formula, system, theory, remark, "σ_peak (O K-edge absorption, 1st of 2 peaks) [Mb]", O K-edge XAS peak cross-section (peak 2 of 2) [Mb]
amorphous InGaZnO4 of low density (5.24 g/cm³), "O atom (of a hydroxyl; neighbours Zn at 2.03 Å (which has 4 O), Zn at 2.11 Å (4 O), Zn at 2.12 Å (4 O); H at 0.971 Å; 0.97 Å from the defect) at interstitial H (charge +1; as a hydroxyl; nearest metals Zn at 2.5 Å, Zn at 2.6 Å, Zn at 2.6 Å, In at 2.7 Å and In at 3.2 Å), 1 eV broadening, energy scale calibrated to ZnO's measured peak", r²SCAN with a full core hole, not checked against measurements; a learned potential made the glass; includes a lasting rearrangement of the glass, 1.34, 1.18